{"compound": "Sc3Hf5N8", "space_group": "R-3m", "method": "HLE17", "density of states within about 0.4 eV of the Fermi level [states/eV per atom]": 0.285}
{"compound": "Mg3Zr", "space_group": "P4/mmm", "system": "neutral H interstitial defect, cell size N_atoms = 32", "method": "hybrid DFT (HSE06)", "density of states within about 0.4 eV of the Fermi level [states/eV per atom]": 0.427}
{"compound": "Ni6SnSe2", "space_group": "Cm", "method": "DFT (r2SCAN)", "density of states within about 0.4 eV of the Fermi level [states/eV per atom]": 0.697}
{"compound": "Pt7Cu", "space_group": "Fm-3m", "system": "substitutional Ni on the Pt site (next to 12 Pt), 1 out of 28", "method": "BEEF-vdW", "density of states within about 0.4 eV of the Fermi level [states/eV per atom]": 1.284}
{"compound": "ordered Ta0.5Nb0.5SiP", "space_group": "P4mm", "system": "neutral Ta-site vacancy, cell size N_atoms = 24", "method": "BLYP", "density of states within about 0.4 eV of the Fermi level [states/eV per atom]": 0.256}
{"compound": "Cr2Ti3NbN6", "space_group": "P3m1", "system": "neutral Ti-site vacancy (site 3 of 3), cell size N_atoms = 48", "method": "DFT (PBEsol)", "density of states within about 0.4 eV of the Fermi level [states/eV per atom]": 0.445, "spin polarisation near the Fermi level [%]": 11.15, "net spin moment of the cell [μB]": 16.73, "largest spin moment on one atom [μB]": 2.052}
{"compound": "Ba2Pd4Zn3Ga", "space_group": "P-4m2", "method": "HSEsol", "density of states within about 0.4 eV of the Fermi level [states/eV per atom]": 0.370}
{"compound": "Zr5ScNbRh5", "space_group": "P1", "system": "close pair", "method": "SG4", "density of states within about 0.4 eV of the Fermi level [states/eV per atom]": 0.742}
{"compound": "YB6", "space_group": "Pm-3m", "system": "Sn substituting for Y, 1 in 8", "method": "optB88-vdW", "density of states within about 0.4 eV of the Fermi level [states/eV per atom]": 0.129}
{"compound": "BaNi2SnSb", "space_group": "P4/nmm", "system": "substitutional Mg on the Sn site, doped with 25% magnesium", "method": "r2SCAN+SOC", "density of states within about 0.4 eV of the Fermi level [states/eV per atom]": 0.743}
{"compound": "PdNi3Au3In3", "space_group": "P3m1", "system": "neutral Ni-site vacancy (next to 5 Au, 3 In and 3 Ni), cell size N_atoms = 30", "method": "optB88-vdW", "density of states within about 0.4 eV of the Fermi level [states/eV per atom]": 0.549}
{"compound": "TiTaAl4", "space_group": "Cmcm", "system": "substitutional Ag on the Ti site, 1 out of 6", "method": "DFT (r2SCAN)", "density of states within about 0.4 eV of the Fermi level [states/eV per atom]": 0.398}
{"compound": "ordered ScRh2In0.5Al0.5", "space_group": "P4/mmm", "method": "hybrid DFT (HSE06)", "density of states within about 0.4 eV of the Fermi level [states/eV per atom]": 0.167}
{"compound": "Rh2CoAl4", "space_group": "P4/mmm", "system": "neutral Co-on-Rh antisite (site 2 of 2), cell size N_atoms = 28", "method": "DFT (PBEsol)", "density of states within about 0.4 eV of the Fermi level [states/eV per atom]": 0.478}
{"compound": "Hf3Zr3AlBi2", "space_group": "P-62m", "method": "DFT (r2SCAN)", "density of states within about 0.4 eV of the Fermi level [states/eV per atom]": 0.361}
{"compound": "Ca3PtNi8", "space_group": "R-3m", "method": "SOGGA", "density of states within about 0.4 eV of the Fermi level [states/eV per atom]": 1.108, "spin polarisation near the Fermi level [%]": -28.83, "largest spin moment on one atom [μB]": 0.390}
{"compound": "TiAl", "space_group": "P3m1", "system": "neutral Al-site vacancy (site 2 of 5), cell size N_atoms = 40", "method": "DFT-LDA", "density of states within about 0.4 eV of the Fermi level [states/eV per atom]": 0.889}
{"compound": "V2CS2", "space_group": "P-3m1", "method": "DFT-LDA", "density of states within about 0.4 eV of the Fermi level [states/eV per atom]": 0.368}
{"compound": "CaPdGa11", "space_group": "P-1", "system": "neutral Ga vacancy (7-fold site), 26-atom cell", "method": "v2-sregTM", "density of states within about 0.4 eV of the Fermi level [states/eV per atom]": 0.363}
{"compound": "Ga2NAs", "space_group": "Pm", "system": "substitutional P on the N site (site 3 of 3), 1 out of 6", "method": "hybrid DFT (HSE06)", "density of states within about 0.4 eV of the Fermi level [states/eV per atom]": 0.044}
{"compound": "Ta4Nb3W", "space_group": "P4/mmm", "method": "DFT (PBEsol)", "density of states within about 0.4 eV of the Fermi level [states/eV per atom]": 1.230}
{"compound": "Hf3Nb3Pd4Al6", "space_group": "Amm2", "method": "DFT (PBEsol)", "density of states within about 0.4 eV of the Fermi level [states/eV per atom]": 0.579, "energy of mixing from Hf3Pd2Al3 and Nb3Pd2Al3 in the P-62m structure [meV/atom]": 13.14}
{"compound": "L12 Ni3Ge", "system": "substitutional Ag on the Ge site, 1 out of 8", "method": "DFT (PBEsol)", "density of states within about 0.4 eV of the Fermi level [states/eV per atom]": 0.946, "spin polarisation near the Fermi level [%]": -5.55, "net spin moment of the cell [μB]": 1.166, "largest spin moment on one atom [μB]": 0.053}
{"compound": "A15 Mo3Al", "space_group": "Pm-3n", "system": "Ge substituting for Mo, 1 in 24", "method": "MS-PBEl", "density of states within about 0.4 eV of the Fermi level [states/eV per atom]": 0.497}
{"compound": "La2PtAuZn4", "space_group": "Amm2", "system": "neutral La-site vacancy (next to 3 Au and 10 Zn), cell size N_atoms = 32", "method": "DFT (PBEsol)", "density of states within about 0.4 eV of the Fermi level [states/eV per atom]": 0.553}
{"compound": "BaSr", "space_group": "P63/mmc", "method": "BEEF-vdW", "density of states within about 0.4 eV of the Fermi level [states/eV per atom]": 1.593}
{"compound": "La12Y3In", "space_group": "P4/mmm", "method": "DFT (r2SCAN)", "density of states within about 0.4 eV of the Fermi level [states/eV per atom]": 1.392}
{"compound": "fcc Zr", "system": "substitutional Ti dopant, 1 out of 27", "method": "r2SCAN+SOC", "density of states within about 0.4 eV of the Fermi level [states/eV per atom]": 1.410}
{"compound": "ScNbSi", "space_group": "I4/mmm", "method": "BEEF-vdW", "density of states within about 0.4 eV of the Fermi level [states/eV per atom]": 0.893}
{"compound": "MgMo2Si2", "space_group": "P4/mbm", "method": "r2SCAN+SOC", "density of states within about 0.4 eV of the Fermi level [states/eV per atom]": 0.188}
{"compound": "TaNi5", "space_group": "F-43m", "method": "DFT-LDA", "density of states within about 0.4 eV of the Fermi level [states/eV per atom]": 0.909}
{"compound": "Pt2PdAl", "space_group": "P4/mbm", "system": "neutral Pt-on-Pd antisite, cell size N_atoms = 32", "method": "r2SCAN+SOC", "density of states within about 0.4 eV of the Fermi level [states/eV per atom]": 0.563}